Calculated properties

1. Ti6TlSnC2 (Fm-3m, no. 225): rSCAN (remark: doubtful: it includes the strain energy of another functional's geometry) E_f -0.63 eV per atom
2. HfTa2NbC4 (R3m, no. 160): HSE06 (remark: doubtful: it includes the strain energy of another functional's geometry) E_f -0.83 eV per atom
3. Ca2ScAg3 (P4/mmm, no. 123): PET-OMAD-S (machine-learned potential) E_f -0.28 eV per atom
4. Cs2GeBr6 (Fm-3m, no. 225): OFR2 (remark: doubtful: it includes the strain energy of another functional's geometry) E_f -1.37 eV per atom
5. VMo2 (Cmcm, no. 63): r²SCAN E_f -0.12 eV per atom
6. Hf2CN (P4/nmm): PBEsol E_f -1.49 eV per atom
7. ordered Ag2Te0.5Se1.5S (Cm, no. 8): PET-OMat-S (machine-learned potential) E_f -0.01 eV per atom
8. NaAg3ZrS4 (P-43m, no. 215): PBEsol E_f -0.77 eV per atom
9. Y3IrNi2Al3 (P-62m): r2SCAN-L (remark: doubtful: it includes the strain energy of another functional's geometry) E_f -0.71 eV per atom
10. CdHgZn8Se6Te4 (C2): r²SCAN E_f -0.65 eV per atom
11. V2Mo5 (C2/m, no. 12): MACE-MPA-0 (machine-learned potential) E_f -0.11 eV per atom
12. HfPtS4 (C2/m, no. 12): r2SCAN+D3(BJ) E_f -1.17 eV per atom
13. LiAgHgBr4 (I-4, no. 82): SCAN+rVV10 E_f -0.94 eV per atom
14. Mg3Hf2TiN6 (C2/m, no. 12): r²SCAN E_f -1.62 eV per atom
15. Ti2Rh8ZnIn3Ga2 (I4/mmm): r²SCAN E_f -0.69 eV per atom
16. Cs2TaBr6 (P-3m1, no. 164): LDA (remark: doubtful: it includes the strain energy of another functional's geometry) E_f -1.61 eV per atom